First-principles data

Q: What does r2SCAN meta-GGA give for Ir_Al at the Σ5 (310)[001] STGB of CsCl-type IrAl (Al site at 1.3 Å from the GB plane, 1 antisite/0.85 nm²) (remark: not checked against measurements)?
A: The ΔE_seg from a substitutional site in bulk IrAl (negative = attractive) is -1.61 eV.